DFT results

| Crystal | Symmetry | Method | Formation enthalpy [eV per atom] |
|---|---|---|---|
| ordered Hf0.25Zr0.75Se2 | Cmmm | DFT-PBEsol | -1.03 |